DFT results

[RPBE ΔSCF on r2SCAN+rVV10 geometries] bare Ru(0001), surface Ru atom (bonded to 9 Ru, and to Ti of the adsorbate; 0.1 Å below the adsorbate-free surface's top heavy atom) beside intact adsorbed TiCl4, coverage 0.99 per nm² (remark: its lab check passed, but had no case like this): core-level Ru 3d5/2 binding energy (from the Fermi level, calibrated to one measured line) = 279.55 eV, core-level Ru 3d5/2 binding-energy shift (relative to the substrate's own line) = -0.45 eV
[r2SCAN ΔSCF on r2SCAN+rVV10 geometries] clean RuAl(110) slab, surface Ru atom (bonded to 6 Al and 4 Ru, and to F of the adsorbate; level with the adsorbate-free surface's top heavy atom; one of 2 alike) beside reacted MoF6 (split into F5Mo (on Al and Ru) and F (on Al and Ru)), surface concentration Γ = 1.00 nm⁻² (remark: its lab check passed, but had no case like this; its calibration, in a metal, may not carry over; other products may be lower): core-level Ru 3d5/2 binding energy (from the Fermi level, calibrated to one measured line) = 278.52 eV